Ag₂Sc₄BiAsSe₄ in C222 | DFT-LDA | calculated band gap: 1.10 eV
Sc₂ZrInN in P4/mmm | r²SCAN | calculated band gap: 0.00 eV
ScFBrI in R3m | r²SCAN+D3(BJ) | calculated band gap: 1.88 eV
Cs₂RbK₃TeS₂Se₃ in P1 | HSE | calculated band gap: 1.87 eV
AgAuSrSnCl₆ in R3 | DD-RSH-CAM+SOC | calculated band gap: 4.89 eV
SrAg₂PbS₄ in I222, at the lattice parameters of SrAg₂GeS₄ | HSE | calculated band gap: 0.00 eV
Sr₂AlNbO₆ in Fm3̄m, uniaxial strain ∥ [111]: +4.5%, transverse dimensions constant | M08-HX | calculated band gap: 7.43 eV
Hf3Si2 in P4/mbm, -0.5% biaxial strain in the (001) plane | HSE12s+SOC | calculated band gap: 0.00 eV
YScCu₂O₂Te₂ in P4mm | GGA-PBEsol | calculated band gap: 0.51 eV
ordered Al₀.₈Ga₀.₂N in Immm | mBJ | calculated band gap: 4.54 eV
CuZnBi in F4̄3m | M06-SX | calculated band gap: 0.00 eV
GeIBr₂ in C2/m, pressure: 6 GPa | RS-DDH | calculated band gap: 3.11 eV